{"compound": "α-cristobalite SiO2(101) with single silanols (one OH per surface Si) at 4.9 per nm²", "system": "reaction O-ZrCl3* + H2O + H2O → O-ZrCl2(OH)* + HCl + H2O (co-reactant's ligand exchange; following O-H* + ZrCl4 → O-ZrCl3* + HCl; the grafted Zr is bonded to one O and one OH of the surface), 1.63 nm² cell", "method": "r2SCAN+rVV10", "H-O distance at the transition state (a bond that the reaction forms) [Å]": 0.98, "H-Cl distance at the transition state (a bond that the reaction forms) [Å]": 1.45, "Zr-O distance at the transition state (a bond that the reaction forms) [Å]": 1.96, "O-H distance at the transition state (a bond that the reaction breaks, shorter of two) [Å]": 1.33, "O-H distance at the transition state (a bond that the reaction breaks, longer of two) [Å]": 1.91, "Zr-Cl distance at the transition state (a bond that the reaction breaks) [Å]": 3.45}